{"formula": "H₃Mn₅Re", "sg": "No. 157", "xc": "DFT-PBE", "largest atomic magnetic moment [μB]": 0.81, "saturation magnetization [T]": 0.02, "abs((N_↑ − N_↓)/(N_↑ + N_↓)) at EF [%]": 7}
{"formula": "NdRb₂ScSe₄", "sg": "No. 160", "xc": "r2SCAN+rVV10", "remark": "4f levels left out", "theoretical lowest direct bandgap [eV]": 2.31}
{"formula": "AgPbCl3", "sg": "R3c", "xc": "r2SCAN+rVV10", "modulus of rigidity (G) [GPa]": 4, "elastic modulus (E) [GPa]": 12}
{"formula": "AuCa₂Pt", "sg": "No. 225", "case": "compare: structure", "xc": "DFT-PBE", "bandgap (GGA-PBE) [eV]": 0.00}
{"formula": "AlCs₃NiO₅", "sg": "No. 63", "xc": "r2SCAN+U", "theoretical lowest direct bandgap [eV]": 1.07}
{"formula": "LiMg", "sg": "R-3m", "xc": "DFT (r2SCAN)", "formation energy from the elements [eV/atom]": -0.05}
{"formula": "cristobalite-type BAsO4", "sg": "I-4", "xc": "DFT (r2SCAN)", "volumetric mass density [g/cm^3]": 3.63, "energy relative to the most stable decomposition products [meV atom⁻¹]": -60, "atomisation energy per atom [eV/atom]": 5.23, "experiment": "density = 3.64 g/cm³ (tetragonal, 298 K)"}
{"formula": "MnPt₅Sc₂Ti₂", "sg": "No. 63", "xc": "DFT (r2SCAN)", "largest atomic magnetic moment [μB]": 3.90, "saturation magnetization [T]": 0.00, "abs((N_↑ − N_↓)/(N_↑ + N_↓)) at EF [%]": 0.0, "lowest energy among non-FM spin configurations, referenced to FM [meV per magnetic atom]": -37}
{"formula": "AlBCoO₄", "sg": "No. 82", "xc": "PBE0", "electronic band gap at the PBE0 level [eV]": 5.89}
{"formula": "B₂C₄Th₉", "sg": "No. 10", "xc": "DFT (r2SCAN)", "volumetric mass density [g/cm^3]": 10.70, "energy relative to the most stable decomposition products [meV atom⁻¹]": 15, "atomisation energy per atom [eV/atom]": 6.76, "DOS at EF [per eV per atom]": 0.66}
{"formula": "PaOs2Si2", "sg": "I4/mmm", "xc": "DFT-PBEsol", "Hubbard-I f-to-conduction-band excitation energy [eV]": 1.2}
{"formula": "B₃Ca₄LaO₁₀", "sg": "No. 8", "xc": "hybrid DFT (HSE06)", "theoretical lowest direct bandgap [eV]": 6.06}